Computed values

- CsMgPuF6 [Imma, no. 74]: r²SCAN dNN(Mg–F) 1.97 angstrom, dNN(Pu–F) 2.30 angstrom, dNN(Cs–F) 3.05 angstrom
- YCoZn2 [Cmcm, no. 63]: r²SCAN (remark: metallic, and in good metals electrons carry most of the heat) Pugh's ductility index (B/G) 2.12, longitudinal wave speed cL 4.33 km/s, shear wave velocity 2.33 km/s, average speed of sound 2.60 km/s, θ_Debye 301 K, minimal lattice thermal conductivity (k_min) 0.75 W m-1 K-1
- Rb4Ag2SbP [Amm2, no. 38]: r2SCAN+rVV10 valence-band separation Ev1 − Ev2 0.26 eV
- SrPdPt2Ga2 [P-3m1, no. 164]: r²SCAN electron occupation of the 4p subshell per gallium atom 2.2, occupied Ga 4p band center relative to the Fermi level -3.40 eV